one-shot HSE06 on r²SCAN+rVV10 orbitals and geometries predicts that an M-phase (P21/c) Hf₀.₅Zr₀.₅O₂ (001) film with 2 layers of metal ions and vacuum on both sides (alternating Hf/Zr atomic layers, clean surfaces) (remark: not checked against measurements; it may have no barrier to the lower form; only metastable; the k-mesh can miss a band edge) has an electron affinity (from the bulk band edge, face with the higher vacuum level) of 2.61 eV and an electron affinity (from the bulk band edge, face with the lower vacuum level) of 2.52 eV.
r²SCAN+rVV10 predicts that a free-standing (211) film of 3 cation layers cut from antipolar orthorhombic (Pbca) HfO2 (indexed on a 10.0 × 5.2 × 5.0 Å cell, bare) (remark: not checked against measurements; the k-mesh can miss a band edge) has an electron affinity (from the bulk band edge, mean of both faces) of 2.74 eV.
HSE06 on r²SCAN+rVV10 geometries predicts that a free-standing (001) film of 6 cation layers cut from polar orthorhombic (Pca21) ZrO2 (polar axis c, with 2 NH3 taken up on each face per 27 Å² cell, faces named by its polarization as cut) (remark: not checked against measurements; the lowest empty level may be a vacuum state; the film left that phase as it relaxed, and what it became depends on the search; sensitive to the arrangement of H; the k-mesh can miss a band edge) has an electron affinity (polarization's positive face) of 0.54 eV, an electron affinity (polarization's negative face) of 1.80 eV and a theoretical band gap (counting any surface states) of 3.89 eV.
r²SCAN+rVV10 gives a free-standing (111) film of 5 cation layers cut from brookite (Pbca) TiO2 (indexed on a 9.2 × 5.4 × 5.1 Å cell, bare) (remark: not checked against measurements; the k-mesh can miss a band edge) an electron affinity (from the bulk band edge, mean of both faces) of 4.89 eV.